DFT results

| formula | space group | case | method | remark | result |
|---|---|---|---|---|---|
| ordered MgSe₀.₅S₀.₅ | P4̄m2 | - | r²SCAN+rVV10 | - | volumetric mass density 2.74 g/cc; E_hull (compound itself excluded from the hull) 48 meV per atom; cohesion energy 3.89 eV/atom |
| DyGaO3 | Pnma | - | r²SCAN+U | 4f moments left out | net spin moment 0.00 μB/atom |
| Mn₂P₅O₁₅ | P2/c | - | r²SCAN+U | - | volumetric mass density 3.06 g/cc; E_hull (compound itself excluded from the hull) 32 meV per atom; DOS at EF 0.13 per eV per atom |
| Ag₃P₁₁ | Cm | (0 2 1)-oriented surface | r2SCAN | may be polar | γ_surf 0.52 J/m^2 |